DFT results

compound, symmetry, theory, remark, "energy of mixing ΔE_mix (reference states: KNaCdSnS₄ and KNaCdPbS₄, both in space group I4̄) [meV/atom]"
Cd3 K3 Na3 Pb1 S12 Sn2, C2, HSE, doubtful: it includes the strain energy of another functional's geometry, 0.159
Cd3 K3 Na3 Pb2 S12 Sn1, C2, LDA, doubtful: it includes the strain energy of another functional's geometry, 0.117